DFT results

formula	case	method	d_Cu-F (mean, added atom–substrate bonds) [angstrom]
face-centered cubic Cu(100) with one adsorbed F atom in each surface cell	surface unit cell of area 102 Å²	r²SCAN	1.95